Computed values

Within ωB97M-V//ωB97X-D3(BJ), the gas-phase dissociation NbCl4(OiPr)⁻ → NbCl4 + OiPr⁻ (remark: not checked against measurements) is found to have an energy of dissociation at 0 K of 4.50 eV.
Within HSE, an interstitial Ir atom in beta-N4Si3 (charge 0, spin 1/2, about C1 symmetry, nucleus: Si with 4 N at 1.73 to 1.75 Å, 3.18 Å from the atom with the most spin) is found to have a spin-up minus spin-down electron count in the atom's Voronoi cell of 0.000 electrons.
Within RPBE on r2SCAN+rVV10 geometries, (001)-oriented polar orthorhombic Hf0.5Zr0.5O2 (space group Pca2_1) between short-circuited (110)-oriented tungsten electrodes (8 cation planes thick, ordered alloy, bcc W strained to fit the film, single domain, polarization counted from cubic fluorite, with Ga in place of all the outermost cations and 1/2 O removed for each outermost cation at its top interface, polarized away from the top interface) (remark: not checked against measurements; an interface reacted) is found to have a ΔΦ_Bn (top interface, vs. stoichiometric interface) of 1.27 eV.
Within r2SCAN+rVV10, Sn_6 on bare Ge(100)-p(2×2) with tilted (buckled) dimers (remark: this method missed its lab check; reactions weren't searched for, so a lower one may exist) is found to have an energy of the configuration with broken surface bonds relative to the lowest-energy intact one of -0.18 eV.
Within r²SCAN, the 12 O atoms (those within 4 Å of the defect) at an O vacancy holding one H (charge +1; as H on metal; the missing O was bonded to 2 Ga and 1 Zn; nearest metals Zn at 1.7 Å, Ga at 1.8 Å, Ga at 3.1 Å, Ga at 3.3 Å and Ga at 3.3 Å) in a-GaZnO (Ga:Zn = 2:1) (remark: not checked against measurements; a learned potential made the glass; without the cell's charged background, about 0.2 eV higher per unit of positive charge) is found to have an average defect-induced change in the initial-state O 1s binding energy of the same atoms of -0.11 eV.
Within HSE, a complex of substitutional Li on the Al site and substitutional Ti on the Al site in AlN (charge +1, spin 1, about C1 symmetry, nucleus: Li with 4 N at 1.91 to 2.28 Å, part of the defect, 2.16 Å from the atom with the most spin) (remark: the ground state is unsure) is found to have a smallest-magnitude principal value of the ⁷Li hyperfine tensor of -0.58 MHz, an intermediate-magnitude principal value of the ⁷Li hyperfine tensor of -2.23 MHz and a ⁷Li principal hyperfine coupling constant of largest magnitude of -6.41 MHz.
CHCHCHCCH on Co/Si-terminated CoSi2(110) was studied in rev-vdW-DF2 (remark: this method missed its lab check), where its reaction energy of formation from gaseous CH4 and gaseous H2 equals 5.10 eV.
Within ωB97M-V/C-PCM//B3LYP-D4, Si–O bond cleavage in Si(OH)3-OSiH3 (SiO2 cluster model) by HF with H3PO4 in aqueous solution (3 further explicit waters, etchant at 1 mol/L, its parts already together, associative path) (remark: this method missed its lab check) is found to have a Gibbs energy ΔG of the 2nd intermediate (addition complex) relative to the infinitely separated reactants at 25 °C of 26.3 kJ mol⁻¹.
the reaction HCN* → CN* + H* on Al/Ir-terminated IrAl(110) precovered with 15.6 Al per nm² (1.02 nm² cell) was studied in harmonic transition-state theory on RPBE//rev-vdW-DF2 (remark: the surface itself rearranges), where its base-10 logarithm of the per-site reverse rate constant in s⁻¹ at 300 °C and unit coverages equals -2.1.
A complex of substitutional La on the Hf site and substitutional Zr on the Hf site in HfO2 (space group Pca21) (charge 0, spin 1/2, about C1 symmetry, nucleus: Zr with 7 O at 1.98 to 2.31 Å, part of the defect, 3.69 Å from the atom with the most spin) was studied in PBEsol on HSE06 geometries (remark: a lower, rearranged state exists; the electron may be partly the host's own), where its ⁹¹Zr quadrupole coupling constant C_Q equals 29.8 MHz and its spin-up minus spin-down electron count in the atom's Voronoi cell equals 0.000 electrons.
Within r²SCAN, O interstitial in amorphous In-Ga-Zn-O (In:Ga:Zn = 2:1:2) (at a site where it rests at charge 0 as a peroxide ion, with O bonded to Ga at 1.97 Å, In at 2.24 Å, and O bonded to Zn at 1.98 Å, Zn at 2.00 Å, Zn at 2.43 Å) (remark: a learned potential made the glass; not checked against measurements, and a related check on crystals missed; one site in one model; a lower form exists; includes a lasting rearrangement of the glass) is found to have a transition level (0/2-) above E_v of 0.49 eV.
Within LAK ΔSCF on r2SCAN geometries, a metal with a share of the trapped electrons at an O vacancy (charge 0) in a-InZnO (In:Zn = 1:3) (remark: not checked against measurements; a learned potential made the glass; most sites may ionize in a larger cell; some sites include a lasting rearrangement of the glass) is found to have a mean In 3d binding energy of the 5 sites bound to 5 O minus that of all In atoms in the defect-free film of -0.34 eV.